DFT results

LaCu3 (space group R-3m) by DFT-r2SCAN => density 8.11 g/cm3, decomposition energy (negative if stable) 56 meV/atom, cohesive energy Ec 4.01 eV atom⁻¹, DOS at EF 0.59 per eV per atom
NdNiGa4 (space group Cmcm) by DFT-r2SCAN => density 7.59 g/cm3, decomposition energy (negative if stable) 30 meV/atom, DOS at EF 0.32 per eV per atom
TmCuSb2 (space group P4/nmm) by DFT-r2SCAN => density 8.90 g/cm3, decomposition energy (negative if stable) 20 meV/atom, DOS at EF 0.29 per eV per atom
Y2HfCu4Ge4 (space group Immm) by DFT-r2SCAN => density 8.13 g/cm3, decomposition energy (negative if stable) 34 meV/atom, cohesive energy Ec 4.74 eV atom⁻¹, DOS at EF 0.25 per eV per atom
ordered Hf0.5Ti0.5N (space group P4/mmm) by r²SCAN+rVV10 => density 9.95 g/cm3, decomposition energy (negative if stable) 49 meV/atom, cohesive energy Ec 7.29 eV atom⁻¹, DOS at EF 0.39 per eV per atom
WO2F2 (tungsten dioxydifluoride) (space group Pmc21) by r²SCAN+rVV10 => density 4.39 g/cm3, decomposition energy (negative if stable) 60 meV/atom, cohesive energy Ec 5.75 eV atom⁻¹
Mg2ZrIn3 (space group Cmmm) by DFT-r2SCAN => density 6.18 g/cm3, decomposition energy (negative if stable) 8 meV/atom, cohesive energy Ec 3.00 eV atom⁻¹, DOS at EF 0.31 per eV per atom
Ti3Zn (space group P63/mmc), no spin by DFT-r2SCAN => density 5.38 g/cm3, cohesive energy Ec 3.97 eV atom⁻¹, DOS at EF 1.566 per eV per atom
Sr2MnSbO6 (space group I4/m) by r²SCAN+U => density 5.95 g/cm3, decomposition energy (negative if stable) -23 meV/atom
monoclinic thulium orthoniobate by DFT-r2SCAN => density 7.61 g/cm3, decomposition energy (negative if stable) -105 meV/atom
Sc2GeO5 (space group C2/c) by DFT-r2SCAN => density 4.58 g/cm3, decomposition energy (negative if stable) 59 meV/atom, cohesive energy Ec 6.33 eV atom⁻¹
Cs2TiTe3O12 (space group R-3m) by DFT-r2SCAN => density 5.59 g/cm3, decomposition energy (negative if stable) -104 meV/atom, cohesive energy Ec 4.33 eV atom⁻¹
CdAu2SiSe2S2 (space group C2) by r²SCAN+rVV10 => density 6.83 g/cm3, decomposition energy (negative if stable) 139 meV/atom, cohesive energy Ec 3.51 eV atom⁻¹
Rb2HgSe2 (space group Pbam) by r²SCAN+rVV10 => density 4.97 g/cm3, decomposition energy (negative if stable) -34 meV/atom, cohesive energy Ec 2.57 eV atom⁻¹
Bi4O4Se3 (space group Cm) by r²SCAN+rVV10 => density 8.81 g/cm3, cohesive energy Ec 3.66 eV atom⁻¹
Pd13Sn9 (space group P3121) by DFT-r2SCAN => density 10.47 g/cm3, decomposition energy (negative if stable) 23 meV/atom, cohesive energy Ec 4.25 eV atom⁻¹, DOS at EF 0.35 per eV per atom